compound, symmetry, case, method, remark, net magnetic moment [μB/atom]
Fe2CrCSn, P4/mmm, +3% uniaxial strain along [001], hybrid DFT (HSE06), -, 1.96
YbCo2, Fd-3m, +3% (001) biaxial strain, DFT (PBEsol), doubtful, 0.90
NiGaO3, P63/mmc, +0.5% (11-20) biaxial strain, DFT (LDA), -, 0.20
Sc3CoPd2, P4/mmm, -, hybrid DFT (HSE06), -, 0.15
VPt5, Cmmm, constrained to the TiPt5 lattice, DFT (LDA), -, 0.07
RuCuBi2O6, R3, external pressure of 4 GPa, DFT (r2SCAN), not the ground state, 0.30
Cs2SrMnI2Br4, I4/mmm, -, DFT (r2SCAN), -, 0.50
VPdSb, F-43m, external pressure of 2.5 GPa, WC, -, 0.67
W3TiC4, P-6m2, -, WC, -, 0.06
Ti2PdAl3, R-3m, constrained to the Zr2PdAl3 lattice, WC, -, 0.31
FePt2Ni, P4/mmm, uniaxially strained by -1.5% along [001], DFT (LDA), -, 1.14
NiIr3Co4, C222, -, HISS, -, 1.32
CoPd5, Cmmm, -, DFT (PBEsol), -, 0.61
Mn2Fe2HfZrSi4, C222, -, DFT (PBEsol), -, 0.59
V3Ge2Sn, Imm2, -, DFT (r2SCAN), doubtful, 0.65
CoNiAgIr, Pmm2, uniaxially strained by +1% along [010], DFT (r2SCAN), -, 0.92
V2Co3, I4/mmm, external pressure of 4 GPa, r2SCAN+rVV10, -, 0.43
YZrCu2, Fm-3m, -, DFT (r2SCAN), doubtful, 0.22
Pt2Co5NiGe4, Fmm2, -, DFT (PBEsol), -, 0.33
RuTeF, P3m1, -, r2SCAN+rVV10, -, 0.33
PdNiAgSn, I-4m2, constrained to the PdNiCuSn lattice, revTPSS, -, 0.00
MnPt3Ga2, P-3m1, -, r2SCAN+rVV10, not the ground state, 0.71
InGdPtGe2, I-4m2, -, MS-PBEl, -, 1.42
La2Cr2O3Se2, I4/mmm, -, DFT (PBEsol), not the ground state, 0.76